Computed values

Task: estimate the GGA-PBEsol result for a platinum dopant on a silicon site (Pt_Si) in β-SiC (charge +2) (remark: from a small supercell, whose images affect the defect strongly).
Answer: distance from Pt to C (the 4 nearest C) 1.99 Å and stretching force constant between Pt and C (the 4 nearest C) 9.9 eV/Å²

Q: What does HSE give for a substitutional platinum atom (Pt_C) in diamond (C) (charge -1, 3 unpaired electrons) (remark: its small supercell probably lowers the symmetry; from a small supercell, whose images affect the defect strongly)?
A: The distance from Pt to C (the 4 nearest C) is 1.87 Å and the stretching force constant between Pt and C (the 4 nearest C) is 28.9 eV/Å².